Simulation summary

Formula  Symmetry  Functional  Mean distance from the Ba site to its 8 nearest neighbours [Å]
monoclinic Ba2HfBiO6  C2/m, No. 12  DFT-PBEsol  2.907